First-principles data

Q: What does GGA-PBE give for Na<sub>2</sub>P<sub>2</sub>Te<sub>3</sub>S<sub>3</sub> [Cm, No. 8]?
A: The average Na-site bond length (4 nearest neighbors) is 3.124 angstrom.

Task: estimate the rev-vdW-DF2 result for Na<sub>2</sub>SnHfO<sub>4</sub> [Cm, No. 8].
Answer: average Na-site bond length (4 nearest neighbors) 2.256 angstrom